Calculated properties

Task: estimate the PBE0-D3(BJ)/SMD//B3LYP-D4 result for the Si–Si bond-breaking reaction in H2O solution between the HF₂⁻ anion and the Si(OH)-Si backbond of the H-saturated Si9 single-dimer cluster representing the Si(100) surface (explicit solvation by 3 further H2O, 1 mol dm⁻³ etchant, by an associative mechanism) (remark: this method missed its lab check).
Answer: overall free-energy barrier ΔG‡ (25 °C, largest climb from the reactants or any earlier minimum) 62.8 kJ mol⁻¹ and decadic logarithm of the Eyring–Polanyi rate per bond in s⁻¹ at 25 °C with etchant at 1 mol dm⁻³ 1.8

Q: What does ωB97M-V/C-PCM//B3LYP-D4 give for the aqueous cleavage of the Si-O bond of Si(OH)3-OC2H5 (a cluster model of deposited SiO2) by acid hydrolysis with H3O⁺ (explicit solvation by 3 further H2O, 1 mol dm⁻³ etchant, by an associative mechanism) (remark: this method missed its lab check; probably too high, as the hydronium must stay beside the bond)?
A: The overall free-energy barrier ΔG‡ (25 °C, largest climb from the reactants or any earlier minimum) is 66.9 kJ mol⁻¹ and the decadic logarithm of the Eyring–Polanyi rate per bond in s⁻¹ at 25 °C with etchant at 1 mol dm⁻³ is 1.1.

Q: What does ωB97M-V/SMD//B3LYP-D4 give for the aqueous cleavage of the Si-N bond of Si(NHSiH3)3-NH2 (a cluster model of silicon nitride) by NH2OH (by its O) (3 further explicit waters, etchant at 1 mol/L, associative path) (remark: this method missed its lab check; ωB97M-V's Si-N barriers are far below those from measured etch rates)?
A: The overall free-energy barrier ΔG‡ (25 °C, largest climb from the reactants or any earlier minimum) is 72.1 kJ mol⁻¹, the decadic logarithm of the Eyring–Polanyi rate per bond in s⁻¹ at 25 °C with etchant at 1 mol dm⁻³ is 0.2 and the log10 of the dilute-limit bimolecular TST rate constant per bond in M⁻¹ s⁻¹ at 25 °C is 0.2.

Task: estimate the ωB97M-V/SMD//B3LYP-D4 result for the solution-phase oxidation by HO₂⁻ of the Ge–Si linkage in GeH(SiH₃)₂–SiH₃ (a cluster mimicking SiGe, with water as solvent) (alternative path (not the lowest found) via multi-step oxidation, 3 extra explicit waters, 1 M etchant) (remark: this method missed its lab check; ωB97M-V's barriers for Ge and SiGe are far above those from measured etch rates).
Answer: overall free-energy barrier ΔG‡ (25 °C, largest climb from the reactants or any earlier minimum) 45.8 kJ mol⁻¹

Q: What does r2SCAN-D4/SMD//B3LYP-D4 give for the rupture of the Ge–O linkage of GeH₃-OH by the F⁻ anion with water as solvent (explicit solvation by 3 further H2O, 1 mol dm⁻³ etchant, by an associative mechanism) (remark: this method missed its lab check; rough, as its top isn't a saddle)?
A: The overall free-energy barrier ΔG‡ (25 °C, largest climb from the reactants or any earlier minimum) is 80.3 kJ mol⁻¹ and the decadic logarithm of the Eyring–Polanyi rate per bond in s⁻¹ at 25 °C with etchant at 1 mol dm⁻³ is -1.3.

Task: estimate the ωB97M-V/C-PCM//B3LYP-D4 result for the aqueous cleavage of the Si-O bond of Si(OSi(OH)3)2(OH)-OSi(OH)3 (a cluster model of SiO2) by water (3 further explicit waters, in pure water, associative path) (remark: this method missed its lab check).
Answer: overall free-energy barrier ΔG‡ (25 °C, largest climb from the reactants or any earlier minimum) 84.3 kJ mol⁻¹ and log₁₀(k_TST/s⁻¹) per bond (pure H₂O, 25 °C) -2.0

Q: What does LC-ωPBE-D3(BJ)/SMD//B3LYP-D4 give for aqueous Si-O scission with HF as the etching species (Si(OSiH₃)₂F-OSiH₃ cluster for SiO₂) (3 extra explicit H2O, [etchant] = 1 M, associative alternative to the lowest pathway found) (remark: this method missed its lab check)?
A: The overall free-energy barrier ΔG‡ (25 °C, largest climb from the reactants or any earlier minimum) is 51.3 kJ mol⁻¹.

Task: estimate the PBE0-D3(BJ)/SMD//B3LYP-D4 result for the wet-etch step in which aqueous OH⁻ breaks the Si-Ge bond of the SiGe cluster model SiH(SiH₃)₂-GeH₃ (explicit solvation by 3 further H2O, 1 mol dm⁻³ etchant, by an associative mechanism) (remark: this method missed its lab check; ωB97M-V's barriers for Ge and SiGe are far above those from measured etch rates).
Answer: overall free-energy barrier ΔG‡ (25 °C, largest climb from the reactants or any earlier minimum) 62.7 kJ mol⁻¹ and decadic logarithm of the Eyring–Polanyi rate per bond in s⁻¹ at 25 °C with etchant at 1 mol dm⁻³ 1.8

Task: estimate the LC-ωPBE-D3(BJ)/SMD//B3LYP-D4 result for the oxidation of the SiGe model compound Ge(SiH₃)₂(OH)–H at the Ge–H bond with HO₂⁻ in aqueous solution (+3 explicit H2O, 1 M etchant, 1-step oxidation, alternative to the lowest route found) (remark: this method missed its lab check; ωB97M-V's barriers for Ge and SiGe are far above those from measured etch rates).
Answer: overall free-energy barrier ΔG‡ (25 °C, largest climb from the reactants or any earlier minimum) 153.8 kJ mol⁻¹

Q: What does r2SCAN-D4/SMD//B3LYP-D4 give for the wet-etch step in which aqueous OH⁻ breaks the Mo-O bond of the MoO₃ cluster model MoO₂(OH)-OMoO₂OH (3 additional explicit water molecules, 1 M etchant, hydrolysis) (remark: this method missed its lab check; the metal has fewer neighbors than in many solids, so may react far more easily than its film; the metal may hold too few waters; ωB97M-V's barriers on metals are below measured ones; forms with a further bridge, which can be much lower, were left out)?
A: The overall free-energy barrier ΔG‡ (25 °C, largest climb from the reactants or any earlier minimum) is 31.6 kJ mol⁻¹ and the decadic logarithm of the Eyring–Polanyi rate per bond in s⁻¹ at 25 °C with etchant at 1 mol dm⁻³ is 7.3.

Q: What does r2SCAN-D4/SMD//B3LYP-D4 give for the aqueous oxidation of the Si-H bond of Si(OSiH3)3-H (a cluster model of silicon's native oxide) by HOCl (3 further explicit waters, etchant at 1 mol/L, multistep oxidation) (remark: this method missed its lab check)?
A: The overall free-energy barrier ΔG‡ (25 °C, largest climb from the reactants or any earlier minimum) is 68.9 kJ mol⁻¹ and the decadic logarithm of the Eyring–Polanyi rate per bond in s⁻¹ at 25 °C with etchant at 1 mol dm⁻³ is 0.7.

Task: estimate the ωB97M-V/C-PCM//B3LYP-D4 result for hydrolytic cleavage of the silicon–oxygen bond of the SiO₂ model compound Si(OSiH₃)₂(OH)-OSiH₃ facilitated by aqueous H₃PO₄ (explicit solvation by 3 further H2O, 1 mol dm⁻³ etchant, by an associative mechanism) (remark: this method missed its lab check).
Answer: overall free-energy barrier ΔG‡ (25 °C, largest climb from the reactants or any earlier minimum) 68.7 kJ mol⁻¹ and decadic logarithm of the Eyring–Polanyi rate per bond in s⁻¹ at 25 °C with etchant at 1 mol dm⁻³ 0.8